W at the coincidence interface of Mo(110) with Si-terminated 3C-SiC(111), one solute atom per 0.84 nm², matched at 6:5 surface cells, rotated by 19.5°, SiC strained by 2.3% and 0.2% | DFT-r2SCAN (remark: not checked against measurements; an idealized interface, with no sites tried inside the SiC) | E_seg,min (from a bulk Mo substitutional site, negative if bound) 0.00 eV
Ti solute at the Σ11 (113)/[1-10] symmetrical tilt grain boundary of bcc Mo, solute coverage of one atom per 0.99 nm² | DFT-r2SCAN (remark: this method missed its lab check) | E_seg,min (from a bulk Mo substitutional site, negative if bound) -0.28 eV
Zr segregated to the coincidence interface between Mo(001) and TiN(001), substitutional at the Mo site under greatest compression, 0.79 nm² per solute, 8:9 supercell matching, rotation 45°, in-plane strain in TiN of -0.7% and -0.7% | DFT-r2SCAN (remark: not checked against measurements; an idealized interface, with no sites tried inside the TiN) | energy of the segregated solute minus that of the solute on a substitutional site in bulk Mo 0.26 eV
Nb at the coincidence interface of Mo(110) with Ru(0001), substituting for Mo 1.2 Å from the interface plane, one solute atom per 1.05 nm², matched at 15:16 surface cells, rotated by 24.7°, Ru strained by 3% and 0.9% | DFT-r2SCAN (remark: not checked against measurements; an idealized interface, with no sites tried inside the Ru) | energy of the segregated solute minus that of the solute on a substitutional site in bulk Mo -0.08 eV
titanium at the coincidence-lattice interface of molybdenum (110) with the (0001) face of β-phase Si₃N₄, area per solute 1.05 nm², supercell with 15:2 surface cells, rotation angle 19.5°, in-plane strains in Si₃N₄ of 3.6% and 1.5% | DFT-PBEsol (remark: not checked against measurements; an idealized interface, with no sites tried inside the Si3N4) | E_seg,min (from a bulk Mo substitutional site, negative if bound) -0.53 eV